## amorphous InGaZnO4, O atom (bonded to 2 Ga and 2 Zn; to 2 Ga and 1 Zn without the defect; 3.88 Å from the defect) at interstitial H (charge -1; as H on metal; nearest metals Ga at 1.6 Å, Zn at 2.0 Å, Ga at 2.8 Å, In at 3.0 Å and Ga at 3.3 Å)
DFT (r2SCAN) results
remark: not checked against measurements; a learned potential made the glass; usually not the lowest form at this charge; includes a lasting rearrangement of the glass; without the cell's charged background, about 0.2 eV higher per unit of positive charge; with the core hole its sign may differ
initial-state ΔBE(O 1s) vs. the O mean in the defect-free film: -0.38 eV
initial-state O 1s core-level binding energy shift relative to the same atom in the defect-free structure: 0.43 eV